First-principles data

trigonal VMoN2 in P-3m1, #164 was studied in LDA, where its near-Fermi-level density of states (DOS, window half-width ≈ 0.2 eV) equals 0.465 states/eV per atom and its average v_F equals 5.002 10⁵ m/s. Within AM05+U, CuCdGaO3 in P3m1 (at 4 GPa) is found to have a near-Fermi-level density of states (DOS, window half-width ≈ 0.2 eV) of 0.312 states/eV per atom.